DFT results

- F7Lu2Rb [Imma]: HSE06 hybrid DFT calculated minimum direct band gap 6.91 eV
- LiPtScSn [F-43m]: DFT (PBE) calculated density 8.75 g/cm^3, formation energy ΔEcp relative to the most competing phases -85 meV/atom, cohesive energy (E_coh) 4.53 eV/atom